First-principles data

Within harmonic transition-state theory on optB88-vdW//rev-vdW-DF2, the elementary step Al(C<sub>2</sub>H<sub>5</sub>)<sub>2</sub>* + CuCl* → Al(C<sub>2</sub>H<sub>5</sub>)<sub>2</sub>Cl* + Cu* on Al-terminated θ-CuAl<sub>2</sub>(001) (remark: the same calculation in rev-vdW-DF2 missed its lab check on barriers; the surface itself rearranges) is found to have a log10 of the reverse reaction rate per site in s⁻¹ at unit coverages and 300 °C of 5.0.
Within harmonic transition-state theory on r2SCAN+rVV10//rev-vdW-DF2, the reaction RhH(PF3)3* → RhH(PF3)2* + PF3* on Rh(111) (remark: the same calculation in rev-vdW-DF2 missed its lab check on barriers; a bond is so stretched that an adsorbate may be little more than its pieces; a ligand is bound by another atom than usual; no saddle was found on the path; the slab's lower magnetic state isn't used) is found to have a log10 of the reverse reaction rate per site in s⁻¹ at unit coverages and 300 °C of 6.7.
Within harmonic transition-state theory on rev-vdW-DF2, the decomposition of adsorbed SiH<sub>2</sub>Cl<sub>2</sub> to adsorbed SiH<sub>2</sub>Cl and adsorbed Cl on silicon-terminated C54 TiSi<sub>2</sub>(111) with 17.6 preadsorbed titanium atoms per square nanometer (supercell area of 1.36 nm²) (remark: this method missed its lab check on clean surfaces' barriers; the program warned about an electronic state; an adsorbed state may be short-lived; no saddle, as the path falls straight to the products; may be too fast, as any rise to the separated fragments isn't counted; a reactant or product has no intact minimum; further bonds break past the saddle) is found to have a log10 of the reverse reaction rate per site in s⁻¹ at unit coverages and 300 °C of -23.5.
the bond scission of adsorbed Mo(C<sub>2</sub>H<sub>5</sub>)Cl<sub>3</sub> that gives Mo(C<sub>2</sub>H<sub>4</sub>)Cl<sub>3</sub>* and H* on molybdenum (110) was studied in harmonic transition-state theory on r2SCAN+rVV10//rev-vdW-DF2 (remark: the same calculation in rev-vdW-DF2 missed its lab check on barriers), where its log10 of the reverse reaction rate per site in s⁻¹ at unit coverages and 300 °C equals 0.6.